Calculated properties

isolated Mg adatom on Pt(111), unreacted with the surface by GGA-PBEsol (remark: the same calculation in r2SCAN+rVV10 missed its lab check) → binding energy against the free atom (positive if bound) 3.26 eV
WF6 on fluorinated α-Al2O3(1-102) (8.2 terminal and 8.2 bridging F per nm²), coverage 0.82 per nm², intact by rev-vdW-DF2//r2SCAN+rVV10 (remark: not checked against measurements; the surface is metastable, as it has a lower form; a bond of the surface opens) → adsorption energy (negative if bound) -0.70 eV